DFT results

According to r2SCAN, the H–Mg complex (H_{i}–Mg_{Al}) in α-alumina in No. 167 (total magnetic moment 1 μB for q = -1 and 0 μB for q = -2, metastable configuration at q = -1) (remark: one charge is never the lowest (negative U); the pair isn't bound at some charges; from an extrapolated curve; such barriers missed their lab check, and real ones can be far lower) has a classical capture barrier from the configuration-coordinate curves (hole capture at charge -2) of 0.70 eV.
According to RPBE//rev-vdW-DF2, the reaction Zr(CH3)Cp2* → ZrCp2* + CH3* on Al-terminated D023-ZrAl3(110) (remark: this method puts whole depositions too far uphill) has a reaction energy (each species adsorbed separately) of 0.08 eV.
According to transition-state theory on PBEsol with r2SCAN+rVV10's prefactor, Cr/Cu(111) (single adatom, B step, triangular microfacet) (remark: the same calculation in r2SCAN+rVV10 missed its lab check on barriers; the prefactor is assumed, and may be tenfold off) has a rate per path of descending the step by exchange (25 °C) of 2.1e+08 s⁻¹, a rate per path of descending the step by exchange (100 °C) of 1.2e+09 s⁻¹, a rate per path of descending the step by exchange (250 °C) of 9.6e+09 s⁻¹ and a rate per path of descending the step by exchange (400 °C) of 3e+10 s⁻¹.
At the PBEsol level, the band of the antisymmetric C-H stretch of CH3 bonded to N (the higher in wavenumber of 2 such; 3 modes per cell) at the reacting site after the step N-H* + Hf(NEtMe)4 → N-Hf(NEtMe)3* + HNEtMe on 2×1-reconstructed (100) face of silicon with each row consisting of identically oriented NH2–Si–Si–H dimers (lateral cell size 1.2 nm²) (remark: the product may have lower forms) shows a harmonic wavenumber (intensity-weighted mean) of 2988 cm-1.
At the r2SCAN on r2SCAN+rVV10 geometries level, intact adsorbed H2O on clean, dimerized Si0.5Ge0.5(100) with p(2x2) dimer buckling (surface coverage 0.82 nm⁻²) (remark: one random arrangement of the alloy) shows a shift of the vacuum level by the adsorbate (relative to the adsorbate-free surface) of -0.58 eV.
According to transition-state theory with Eckart tunneling on ωB97M-V//ωB97X-D3(BJ), oxygen atom transfer between Pt(CH3)2(CO)2 and N2O to give PtO(CH3)2(CO)2 and N2 in the gas phase (remark: this method missed its lab check on rates; a far lower saddle may exist) has a log10 of the rate constant in cm³ molecule⁻¹ s⁻¹ (100 °C, high-pressure limit) of -42.9, a log10 of the rate constant in cm³ molecule⁻¹ s⁻¹ (200 °C, high-pressure limit) of -36.5, a log10 of the rate constant in cm³ molecule⁻¹ s⁻¹ (300 °C, high-pressure limit) of -32.3 and a log10 of the rate constant in cm³ molecule⁻¹ s⁻¹ (400 °C, high-pressure limit) of -29.4.
At the r2SCAN level, Cl on O's site next to interstitial H in Cu2O in Pn-3m (charge 0, C1 symmetry, local vibrational mode: the 2nd highest of 3) (remark: the structure may be metastable in r2SCAN; may depend on the cell's size and k-points) shows an isotope shift of the harmonic wavenumber (D in place of the defect's H) of -396.7 cm-1 and a harmonic H/D wavenumber ratio (D in place of the defect's H) of 1.404.
According to HSE06, Al on Ga's site next to interstitial H in wurtzite GaN in P63mc (net spin 1 μB at charge 0 and 0 μB at charge -1) (remark: one charge is never the lowest (negative U); the pair isn't bound at some charges) has a mass-weighted displacement ΔQ between the charge states (0/-1) of 1.98 amu^½ Å and a largest displacement of an atom between the charge states (0/-1) of 0.22 Å.
At the PBEsol level, zinc blende Zn0.67Mg0.33O:S with S on 4.17% of anion sites (fully relaxed Zn32Mg16O46S2 supercell, one special quasi-random structure) (remark: not checked against measurements) shows an energy relative to the wurtzite phase of 21.7 meV per formula unit.
According to r2SCAN+rVV10//rev-vdW-DF2, OH on the (111) surface of rhodium precovered with 11.9 fluorine atoms per nm² (simulation cell of 1.01 nm² in the surface plane) (remark: the same calculation in rev-vdW-DF2 missed its lab check on clean surfaces; the slab's lower magnetic state isn't used) has a formation energy (against H2O(g) and H2(g)) of 0.30 eV and a change in adsorption energy from the clean surface (positive if weaker) of 0.48 eV.
At the LAK on r2SCAN geometries level, a Ga atom (bonded to 5 O; 3.80 Å from the defect) at an O vacancy holding one H (charge +1; as H on metal; the missing O was bonded to 3 Ga; nearest metals Ga at 1.8 Å, Ga at 1.9 Å, Ga at 2.2 Å, Ga at 3.6 Å and Ga at 3.8 Å) in indium gallium oxide (amorphous, 1 In per 5 Ga) (remark: such values missed their lab check; a learned potential made the glass) shows a quadrupole coupling C_Q of ⁷¹Ga of -18.3 MHz.
According to PBEsol, Ag migration by the interstitial mechanism in BN in F-43m (path: the lowest for long-range travel, charge +1) (remark: not checked against measurements) has a migration barrier of 1.74 eV, a migration volume (positive if pressure raises the barrier) of 2.9 Å³, a slope of the migration barrier with tensile biaxial strain in the (001) plane (minimum over orientations) of -141 meV/%, a slope of the migration barrier with tensile biaxial strain in the (001) plane (maximum over orientations) of -76 meV/%, a slope of the migration barrier with tensile strain under uniaxial stress along [110] (minimum over orientations) of -315 meV/% and a slope of the migration barrier with tensile strain under uniaxial stress along [110] (maximum over orientations) of 238 meV/%.